First-principles data

[LAK on r2SCAN+rVV10 geometries] 2H-MoS₂ (P63/mmc) with a substitutional F_S density of 3.7×10²⁰ cm⁻³ (1% of the S sublattice), bulk layered material, dopants in the neutral charge state, periodically repeated, pristine-host r2SCAN+rVV10 cell, Cs (m) point symmetry at the dopant site, without SOC (remark: not checked against measurements; another form is close in energy, and other methods may prefer it; one dopant per cell can't show mixed charge states): number of free carriers per dopant in the host's bands = 0.00
[rev-vdW-DF2] Ir(111) (clean surface), ordered monolayer of the amine C6H7N (R-NH2 → RNH2*, R = phenyl), 3.93 × 10¹⁴ molecules/cm², 2 per cell (remark: not checked against measurements): work function of the uncoated surface = 5.79 eV
[r²SCAN] palladium silicide PdSi (Pnma, no. 62), free-standing (001) slab, 1.23 nm thick,, 16 atomic layers thick, terminated on each side by Si 0.73 Å above the next Pd plane before relaxation, current in the [100] direction at 300 K (remark: not checked against measurements): ballistic conductance per width = 6.27 G₀/nm, ballistic conductance per cross-sectional area = 0.396 ×10¹⁵ S/m², ratio to the bulk's ballistic conductance per area = 0.654, ratio to the bulk's conductivity (at the same constant relaxation time) = 0.393
[r2SCAN+rVV10] CaMgSi₂O₆ in non-crystalline form, reaction Si-O + HF → Si-F + H-O of one molecule with one Si-O bond, at one 1.6 Å bond picked for a low transition state, with the attacked Si bonded to 4 O, and the leaving O to 1 Si and 2 Ca at angles of 94° and 134° to the bond, before the molecule comes (remark: a learned potential made the glass): Bader charge of the attacked Si = 3.22 e, Bader charge of the leaving O = -1.59 e
[r2SCAN+rVV10] (101)-oriented alpha-cristobalite SiO₂ with 4.9 Q3 Si-OH surface sites per nm², band of the antisymmetric Mo-Cl stretch of Cl bonded to Mo (one mode per cell) at the reacting site after the step O-MoCl4* + H2S → O-MoCl3(SH)* + HCl (earlier: MoCl5 binds at O-H and loses Cl as HCl), simulation cell of 1.6 nm² (remark: the product may have lower forms): mean length of the stretching bonds = 2.295 Å, Cartesian force constant between the bond's two atoms (along the bond) = 10.6 eV/Å²
[HSE06] baddeleyite-type HfO₂, C–Ta complex (C(O)–Ta(Hf)), charge 0, spin 1/2, on the O site with 4 Hf at a mean 2.20 Å, about C1 symmetry, nucleus: O with 3 Hf at 2.13 to 2.29 Å and 1 Ta at 2.26 Å, 2.62 Å from the atom with the most spin (remark: this charge is never the stable one): isotropic ¹⁷O hyperfine coupling a = -15.7 MHz, axial ¹⁷O hyperfine coupling b (A∥ = a + 2b) = -4.65 MHz, quadrupole coupling eQVzz/h of ¹⁷O = -1.56 MHz, field-gradient asymmetry η = 0.51, net spin on the atom (in its Voronoi cell) = 0.029 electrons, net s spin on the atom (in its PAW sphere) = 0.002 electrons
[r²SCAN] interstitial O in amorphous In-Ga-Zn-O with an In:Ga:Zn atomic ratio of 1:2:1, at a site where it rests at charge 0 as a peroxide ion, with O bonded to Ga at 1.93 Å, Zn at 1.99 Å, and O bonded to Ga at 1.84 Å, Fermi level at the conduction band minimum, against ½O2 (remark: a learned potential made the glass; not checked against measurements, and a related check on crystals missed; one site in one model): formation energy (charge 0) = 0.71 eV, formation energy (charge -2) = -1.33 eV
[LDA] Ba- and W-codoped o-ZrO₂ (Pca2₁), Ba at 3.12% and W at 3.12% of the cation sublattice, stress-free, single Zr₃₀BaWO₆₄ special quasirandom structure, collective polarization reversal through the nonpolar tetragonal intermediate (remark: not checked against measurements): switching barrier = 31.2 meV per formula unit, energy of the reversed state relative to the start, with the dopants left in place = -11.1 meV per formula unit, spontaneous polarization (half the charge switched along c) = 55.5 μC/cm²
[LC-ωPBE-D3(BJ)/SMD//B3LYP-D4] Ge(GeH₃)₃-H germanium model cluster with its Ge-H bond oxidized by H₂O₂ + HF in aqueous solution, 3 extra explicit H2O, preassociated etchant at 1 mol/L, concerted oxidation (remark: this method missed its lab check; B3LYP-D4 and ωB97M-V disagree, so the saddle may be misplaced; ωB97M-V's barriers for Ge and SiGe are far above those from measured etch rates): Gibbs energy barrier at 25 °C (largest rise from the reactants or any minimum reached first) = 157.4 kJ/mol, log10 of the Eyring rate per bond in s⁻¹ (25 °C, 1 mol/L of preassociated etchant) = -14.8
[PBEsol] amorphous InGaZnO₄ slab bearing 6.9 OH per square nanometer of surface, band of the bend of OH bonded to two Zn (the lower in wavenumber of 2 such; one mode per cell) at the reacting site after the step O-H* + SiH3(NiPr2) → O-SiH3* + HNiPr2, simulation cell of 1.2 nm² (remark: not checked against measurements; one small patch, and a learned potential made the glass; the product may have lower forms; less sure, as it couples to atoms that were held): infrared intensity (per cell, field normal to the surface) = 3.7 km/mol
[LC-ωPBE-D3(BJ)/SMD//B3LYP-D4] aqueous-phase Si–Ge bond scission by HF + H₃O⁺ in the SiGe model cluster SiH(OH)₂-GeH₃, 3 more waters included explicitly, 1 mol dm⁻³ etchant with its components already associated, proceeds associatively (remark: this method missed its lab check; in ωB97M-V/SMD it lies below a neighboring minimum, so is no barrier from that side): Gibbs energy of the third transition state relative to the separated reactants (2 H transfers, 25 °C) = 73.4 kJ/mol
[harmonic transition-state theory on rev-vdW-DF2] the reaction RhCl* → Rh* + Cl* on Si-terminated MnP-type RhSi(011) (axes b < a < c) precovered with 7.6 Cl per nm², 1.58 nm² cell (remark: this method missed its lab check on clean surfaces' barriers; the surface itself rearranges; the layer rearranges into a higher form than its reference, and a lower one may exist; the barrier may be too high, as the path starts above the reactants' lowest state; no saddle, and the path may rise further; may be too fast, as any rise to the separated fragments isn't counted): log10 of the forward rate constant in s⁻¹ (200 °C) = -15.1, log10 of the forward rate constant in s⁻¹ (300 °C) = -10.3, log10 of the forward rate constant in s⁻¹ (400 °C) = -6.9
[LAK on r2SCAN geometries] gallium zinc oxide (amorphous, 5 Ga per 1 Zn), Ga atom (bonded to 5 O; 3.91 Å from the defect) at an O vacancy with one H 3.9 Å away (charge +1; as H on metal; the missing O was bonded to 3 Ga; the metals nearest to the vacant site are Ga at 1.8 Å, Ga at 2.1 Å, Ga at 2.4 Å, Ga at 2.9 Å and Ga at 3.2 Å) (remark: such values missed their lab check; a learned potential made the glass; the sign means little, as η is near 1): quadrupole coupling C_Q of ⁷¹Ga = -19.8 MHz
[HSE06] vacant Ge site near the boundary between SiO₂ and a Ge(001) substrate, 0.8 Å into the Ge from interface 1, at a site bonded to 2 Ge + 2 O (remark: one site in one model; a metastable level; the defect moves or rebonds away from this site; a nearby site is lower; a lower state of another sort isn't counted; includes a wider rearrangement of the stack; not converged with the cell's size; this method missed its lab check; includes rebonding): vertical level above valence band of Ge (charge -3 to -2) = 0.91 eV, mass-weighted displacement ΔQ between the charge states (-2/-3) = 26.7 amu^½ Å
[PBEsol + Landauer transport] P at the Σ9 (114)[11̄0] symmetric tilt boundary in face-centred cubic Rh, Rh-site substitution, solute areal density 0.82 nm⁻² (remark: the same calculation in r2SCAN missed its lab check on pure metals' clean boundaries; may not be converged): specific resistance added to the clean boundary's = 0.045 fΩ m², specific resistance = 0.464 fΩ m², mean electron reflection probability = 52.2 %, Landauer conductance per area = 1.126 ×10¹⁵ S/m²
[PBEsol on r2SCAN+rVV10 geometries] a shorted capacitor of wurtzite Al0.67Sc0.33N (0001) between Ti-ended TiN(111) electrodes, 8 cation planes thick, ordered alloy with zigzag chains of the rarer cation, rock-salt TiN strained to fit the film, abrupt single-domain model, with Pt in place of the metal of the electrode's first plane at its top interface, polarized toward the top interface (remark: not checked against measurements; the electrode is strained by up to 5.6%; an electrode reconstructed): out-of-plane electric field in the film (negative if it opposes the polarization) = 8.5 MV/cm
[rev-vdW-DF2] H atom adsorbed on Mo(321) at a C₆H₆ precoverage of 1.2 nm⁻², A = 1.67 nm² (remark: this method missed its lab check on clean surfaces; the clean surface's cell may differ in width): change in adsorption energy from the clean surface (positive if weaker) = -0.04 eV
[HISS] near-interface V_O–N complex for SiO₂ on polar-face 4H-SiC, 0.9 Å deep in amorphous SiO₂ measured from interface 1, SiO₂ on the (0001) Si face of 4H-SiC (remark: one site in one model; not checked against measurements): binding energy (positive if bound) relative to a free N atom (charge 0 before and after) = 5.21 eV, binding energy (positive if bound) relative to a free N atom (Fermi level at mid-gap of 4H-SiC) = 5.56 eV, binding energy (positive if bound) relative to a free N atom (Fermi level at the CBM of 4H-SiC) = 7.40 eV
[PBEsol] hydroxylated α-Al₂O₃(0001) (15.3 bridging OH/nm²), band of the O-H stretch of hydrogen-bonded OH bonded to two Al (the lower in wavenumber of 2 such; one mode per cell) at the reacting site after the step O-H* + (O)2MoF4* → (O)3MoF3* + HF (earlier: MoF6 binds at O-H and loses F as HF, then the grafted group loses F as HF to another O-H), simulation cell of 1.4 nm² (remark: not checked against measurements; the product may have lower forms; rough, from few k-points): infrared intensity (per cell, summed over both in-plane directions) = 430 km/mol
[rev-vdW-DF2] gaseous Pd(C8H8F6NO2)2 (C8H8F6NO2 has SMILES COCCN=C(C=C([O-])C(F)(F)F)C(F)(F)F), from the crystal with space group P-1, 2 formula units per primitive cell, an ordered model of a disordered crystal: lowest harmonic wavenumber = 17 cm-1
[TASK on r2SCAN geometries] InAs (F-43m) with Ga on 3.12% of the In sites (5.6×10²⁰ cm⁻³), periodic array of neutral dopants, at the undoped r2SCAN+rVV10 lattice, no spin-orbit coupling (remark: not checked against measurements): calculated band gap of the undoped host = 0.673 eV, calculated gap between the doped cell's filled and empty bands (at the sampled k-points) = 0.645 eV
[HSE06] zincblende InP (F4̄3m, no. 216), P–P complex (P(In)–P(In)), charge +1, spin 1/2, about C1 symmetry, nucleus: P with 3 In at 2.55 to 2.56 Å and 1 P at 2.63 Å, with the most spin (remark: this charge is never the stable one): net spin on the atom (in its Voronoi cell) = 0.331 electrons, net s spin on the atom (in its PAW sphere) = 0.046 electrons, net p spin on the atom (in its PAW sphere) = 0.151 electrons, net d spin on the atom (in its PAW sphere) = 0.003 electrons
[r²SCAN] tungsten carbide WC (P6̄m2, no. 187), WC-type, uniaxial tension along [21̄1̄3], other stress components relaxed (remark: past the first instability in r2SCAN): lowest phonon frequency (over a small supercell's wavevectors without the translations, negative if imaginary, at 15% tensile strain) = -2.16 THz
[r²SCAN] Cu (Fm3̄m, no. 225), brittle cleavage along a (111) sheet of Mn solutes occupying Cu lattice sites, 1 Mn per 3 primitive in-plane unit cells (planar density 6.03 × 10¹⁴ cm⁻²), electrically neutral cell, fracture plane between layers initially 2.06 Å apart (remark: this method missed its lab check): change in the relaxed work of separation per Mn atom (its segregation energy from the crystal to the new surface, negative if it embrittles) = -0.12 eV, relative change in the relaxed work of separation (from the pure crystal's) = -3.8 %